First-principles data

Within LDA, TaNbAs3P (Cm) (remark: doubtful: it includes the strain energy of another functional's geometry) is found to have an energy relative to the composition-weighted average of Nb2As3P and Ta2As3P in their C2/m forms of -0.372 meV/atom.